Calculations on Al5Ta24Se49 (Pm) with r²SCAN+D4 yield a formation enthalpy of -0.91 eV per atom.
Calculations on La5InSe4 (I4/m) with r²SCAN+rVV10 yield a net magnetic moment μ of 0.00 Bohr magnetons per atom.
Calculations on TiSiO4 (Cmmm) with r²SCAN+rVV10 yield a formation enthalpy of -3.10 eV per atom.
Calculations on ZrBiTe2 (P21/m) with r²SCAN+rVV10, with faces that a learned potential relaxed and DFT didn't yield an energy of formation of a 5 nm nanocrystal based on surface slabs optimised with an ML potential instead of DFT of -0.567 eV per atom.
Calculations on Bi2S (P-3m1) (compare: mixture) with BEEF-vdW (remark: relaxed again to a c axis 7% longer than its try's) yield a formation energy calculated with the BEEF-vdW functional of -0.173 eV per atom, a formation energy uncertainty from the BEEF-vdW ensemble of 0.059 eV per atom, a spread of ΔE = E − E(competing-phase mixture) of 19 meV per atom and a fraction of the ensemble in which it is lower in energy than the mixture of competing phases of 2 %.
Calculations on Re3InN6 (P31) with r2SCAN yield a net magnetic moment μ of 0.00 Bohr magnetons per atom.
Calculations on an IrSiSe3(0001) slab (R-3) with r²SCAN+rVV10 yield a γ_surf of 0.18 J m-2.
With HSE06, we obtain for Sr2ZrSnSi2O10 (P-1) a static k value of 14.5.
Calculations on a Rh7Hf6As3Te4(10-11) slab (R3) with r2SCAN (remark: may be polar) yield a γ_surf of 1.45 J m-2.
Calculations on La2Sr29O32 (I4/mmm) with r2SCAN yield a formation enthalpy of -3.01 eV per atom.
Calculations on Y13C62 (P-1) with PBEsol yield a formation enthalpy of -0.13 eV per atom.
Calculations on a Ni2SiO4 spinel(100) slab with r²SCAN+U yield a γ_surf of 1.62 J m-2.